Computed values

polar orthorhombic (Pca21) ZrO₂ with Pr on 6.25% of the cation sites and compensating vacancies on 1.56% of the O sites, zero pressure, one Zr₃₀Pr₂O₆₃ SQS by r2SCAN+rVV10 (remark: not checked against measurements) → mean optical permittivity 5.00
Gd,Si-codoped m-ZrO₂ (P21/c), 12.5% Gd and 6.25% Si per cation site, compensating V_O on 3.12% of O sites, zero pressure, one Zr₂₆Gd₄Si₂O₆₂ SQS by hybrid DFT (HSE06) (remark: not checked against measurements) → mean optical permittivity 4.27
tetragonal (P42/nmc) Hf0.5Zr0.5O2 with Gd on 12.5% of the cation sites, Ge on 6.25% of the cation sites and compensating vacancies on 3.12% of the O sites, stress-free, one quasi-random Hf13Zr13Gd4Ge2O62 cell by DFT (LDA) (remark: not checked against measurements) → mean optical permittivity 5.20
polar orthorhombic (Pca21) ZrO2 with Al on 12.5% of the cation sites and compensating vacancies on 3.12% of the O sites, with the dopants filling adjacent cation planes in turn, normal to the polar phase's b axis, stress-free, Zr28Al4O62 cell by DFT (r2SCAN) (remark: not checked against measurements; the polar phase is strongly distorted) → mean optical permittivity 4.78